| Formula | Space group | Theory | Remark | Formation energy referenced to the C2/m phases of CsTaP2O8 and CsTaAs2O8 [meV atom⁻¹] |
|---|---|---|---|---|
| CsTaAsPO8 | Cm, no. 8 | GGA-PBEsol | doubtful: the cell and its end members may not have kept one structure | 4.856 |